DFT results

At the r2SCAN level, Pd6AgAu [P4/mmm, No. 123] shows an average volume of palladium atoms by Bader partitioning of 15.3 Å^3, an average volume of silver atoms by Bader partitioning of 14.8 Å^3 and an average volume of gold atoms by Bader partitioning of 17.1 Å^3. According to r2SCAN, Ti5Al11 [P4mm] has an average volume of titanium atoms by Bader partitioning of 12.4 Å^3 and an average volume of aluminum atoms by Bader partitioning of 17.1 Å^3. At the r2SCAN level, La2Ir3ZnP4 [P-4m2] shows an average volume of lanthanum atoms by Bader partitioning of 19.6 Å^3, an average volume of iridium atoms by Bader partitioning of 19.4 Å^3, an average volume of zinc atoms by Bader partitioning of 12.4 Å^3 and an average volume of phosphorus atoms by Bader partitioning of 15.9 Å^3. According to r²SCAN+rVV10, C10H12ClNO3 [P21, No. 4] has an average volume of carbon atoms by Bader partitioning of 8.5 Å^3, an average volume of hydrogen atoms by Bader partitioning of 5.7 Å^3, an average volume of oxygen atoms by Bader partitioning of 15.4 Å^3, an average volume of nitrogen atoms by Bader partitioning of 13.5 Å^3 and an average volume of chlorine atoms by Bader partitioning of 29.8 Å^3.